Simulation summary

AgInBi2 [P4/mmm] / r2SCAN+rVV10 / CIELAB lightness L*: 87 / a*: 0.00 / CIELAB b*: -2 / CIELAB chroma C*: 2
Sc2VRu5Si2 [P4/mbm] / DFT-r2SCAN / ρλ product along the least favorable axis: 45.0 ×10⁻¹⁶ Ω m²
C5H5BrN2 [P21/c] / r2SCAN+rVV10 / Br 4p orbital occupancy per atom: 5.0 / centre of gravity of the occupied Br 4p states with respect to the top of the valence band: -2.96 eV
SrIr3Ge2 [P6/mmm] / DFT-r2SCAN / optical absorption per unit volume of a small spherical particle in water between 400 and 700 nm: 22 μm²/μm³ / optical absorption per unit volume of a small spherical particle in water between 700 and 1350 nm: 3.9 μm²/μm³
MnInTaO6 [P4_2nm] / r2SCAN+U / energy above hull (E_hull): 62 meV atom⁻¹ / density: 7.35 g/cm3 / heat of formation with spin-orbit effects included: -2.369 eV atom⁻¹
La2Pd8As [Amm2] / DFT-r2SCAN / free-carrier plasma frequency: 2.87 eV / rms Fermi velocity ⟨v_F²⟩^(1/2): 3.82 ×10⁵ m/s / ρ·λ: 25.0 ×10⁻¹⁶ Ω m² / minimum plasma frequency: 2.03 eV / largest intraband plasma frequency: 3.77 eV / ρλ product along the best axis: 14.9 ×10⁻¹⁶ Ω m²
MnRh5Ir2 [I4/mmm] / DFT-r2SCAN / ε′(633 nm): -24 / Im(ε) at 633 nm: 38
Fr3K(TeO3)2 [P-3m1] / r2SCAN+rVV10 / me*: 1.50 m₀
Pd6ZnAl5 [Immm] / DFT-r2SCAN / Pd 4d orbital occupancy per atom: 9.4 / normalized first moment of the occupied Pd 4d projected density of states about EF: -3.99 eV / Zn 3d orbital occupancy per atom: 10 / normalized first moment of the occupied Zn 3d projected density of states about EF: -7.71 eV / Al 3p orbital occupancy per atom: 2.2 / normalized first moment of the occupied Al 3p projected density of states about EF: -4.24 eV
FeSe4O10 [Pnc2] / r2SCAN+U shifted to the HSE06 gap / computed offset of the absorption onset above the band gap: 0.00 eV / threshold energy for direct absorption of 10 per micrometer: 0.58 eV / 589 nm absorption coefficient due to k-conserving transitions: 5.5 per μm / maximum theoretical PV efficiency for a 0.5-micrometer-thick absorber (direct absorption only): 16.6 %
RhPdSi [F-43m] / DFT-r2SCAN / first-neighbor distance r(Pd–Si): 2.43 Å / first-neighbor distance r(Rh–Si): 2.43 Å
La4SiTeSe2 [P2/m] / r2SCAN+rVV10 / free-carrier plasma frequency: 3.44 eV / rms Fermi velocity ⟨v_F²⟩^(1/2): 5.75 ×10⁵ m/s / ρ·λ: 24.9 ×10⁻¹⁶ Ω m² / minimum plasma frequency: 3.10 eV / largest intraband plasma frequency: 3.73 eV / ρλ product along the best axis: 21.9 ×10⁻¹⁶ Ω m²
YAuIn3 [I4mm] / DFT-r2SCAN / Y 4d orbital occupancy per atom: 1.9 / normalized first moment of the occupied Y 4d projected density of states about EF: -2.35 eV / Au 5d orbital occupancy per atom: 9.5 / normalized first moment of the occupied Au 5d projected density of states about EF: -5.52 eV / In 5s orbital occupancy per atom: 1.1 / normalized first moment of the occupied In 5s projected density of states about EF: -6.28 eV
Hg2In2ZrCl6 [C2/m] / r2SCAN+rVV10 / mean Bader atomic volume of mercury: 36.0 Å³ / mean Bader atomic volume of indium: 28.9 Å³ / mean Bader atomic volume of zirconium: 11.6 Å³ / mean Bader atomic volume of chlorine: 29.4 Å³
BaPt3P [P4/nmm] / DFT-r2SCAN / ε2 at 3 eV excluding the intraband (Drude) term: 12 / ε2 at 5 eV excluding the intraband (Drude) term: 5.6
CsPbTmBr6 [P312] / r2SCAN+rVV10 shifted to the HSE06 gap (remark: 4f levels left out) / threshold energy for direct absorption of 1 per micrometer: 4.94 eV / computed offset of the absorption onset above the band gap: 0.01 eV / threshold energy for direct absorption of 10 per micrometer: 5.04 eV / 589 nm absorption coefficient due to k-conserving transitions: 0.00 per μm / maximum theoretical PV efficiency for a 0.5-micrometer-thick absorber (direct absorption only): 0.0 %
CrVO5 [Pnma] / r2SCAN+U / ΔHf: -2.0 eV atom⁻¹
ZrTaB3 [Cmcm] / DFT-r2SCAN / ρλ product along the least favorable axis: 25.4 ×10⁻¹⁶ Ω m²
LaEuI4 [C2/c] / r2SCAN+rVV10 / mean Bader atomic volume of lanthanum: 24.5 Å³ / mean Bader atomic volume of europium: 22.4 Å³ / mean Bader atomic volume of iodine: 45.3 Å³
Ca6N3ICl2 [P-3m1] / DFT-r2SCAN / V/N: 20 A^3/atom
C12H8Cl2N2 [P2_1/c] / DFT-HSE06 / computed energy band gap: 3.0 eV
HfTi2Ni2Pd2As4 [Pm] / DFT-r2SCAN / free-carrier plasma frequency: 0.90 eV / rms Fermi velocity ⟨v_F²⟩^(1/2): 1.98 ×10⁵ m/s / ρ·λ: 132 ×10⁻¹⁶ Ω m² / minimum plasma frequency: 0.59 eV / largest intraband plasma frequency: 1.13 eV / ρλ product along the best axis: 87.5 ×10⁻¹⁶ Ω m²
CoMn2N2 [I4/mmm] / DFT-r2SCAN / ΔHf: -0.4 eV atom⁻¹
MgPt6Al8 [R-3] / DFT-r2SCAN / bulk modulus B: 157 GPa